{"compound": "ordered Ta0.75Nb0.25W2", "space_group": "P3m1", "method": "HSE03", "D(E) averaged from about 0.4 eV below to about 0.4 eV above EF [states/eV per atom]": 0.451}
{"compound": "HgLiRbF6", "space_group": "P312", "system": "Li_{i}[0], supercell size: 27 atoms", "method": "PBEsol", "D(E) averaged from about 0.4 eV below to about 0.4 eV above EF [states/eV per atom]": 0.501}
{"compound": "Mo4Hf2CN5", "space_group": "C2", "system": "Mo_{Hf}[0], supercell size: 36 atoms", "method": "rMS-RPBEl", "D(E) averaged from about 0.4 eV below to about 0.4 eV above EF [states/eV per atom]": 0.349}
{"compound": "Mo5Nb2Ti", "space_group": "I4/mmm", "system": "Cr_{Mo} (next to 2 Mo, 4 Nb and 2 Ti), 20% Cr doping", "method": "WC", "D(E) averaged from about 0.4 eV below to about 0.4 eV above EF [states/eV per atom]": 0.886}
{"compound": "Ni2Pd9Mn", "space_group": "P4/mmm", "method": "r²SCAN", "D(E) averaged from about 0.4 eV below to about 0.4 eV above EF [states/eV per atom]": 1.018, "spin polarization P close to the Fermi level [%]": -50.06, "max. atomic spin moment ms [μB]": 4.232}
{"compound": "Mo3NbSe6Te2", "space_group": "P3m1", "system": "Se_{i}[0], supercell size: 36 atoms", "method": "rev-vdW-DF2", "D(E) averaged from about 0.4 eV below to about 0.4 eV above EF [states/eV per atom]": 0.267}
{"compound": "GaInRh3S2", "space_group": "R-3m", "method": "rev-vdW-DF2", "D(E) averaged from about 0.4 eV below to about 0.4 eV above EF [states/eV per atom]": 0.433}
{"compound": "Cu3AsS4", "space_group": "I-42m", "system": "Si substituting for As, 1 in 4", "method": "HSE06", "D(E) averaged from about 0.4 eV below to about 0.4 eV above EF [states/eV per atom]": 0.264}